Calculated properties

Compound  Method  Newly formed Co–H bond distance in product 1 [Å]  First-product Mayer bond order for the newly created Co–H bond  Hirshfeld charge q(Co) in the first product [e]  Length of the newly formed Al–C bond in the second product [Å]  Al–C Mayer bond order in the second product (new bond)  Charge on the aluminum centre in the second product by Hirshfeld partitioning [e]
the gas-phase ligand exchange Co(EtCp)2 + AlH3 → CoH(EtCp) + AlH2(EtCp)  ωB97X-D3(BJ)  1.58  0.97  0.25  2.22  1.87  0.39